First-principles data

* Pb₂Sn₂SeSTe₂ (space group P2/m): DFT-PBEsol (remark: doubtful: the cell and its end members may not have kept one structure) PbSnSeTe–PbSnSTe mixing energy (P2/m endmembers as reference) 5.655 meV atom⁻¹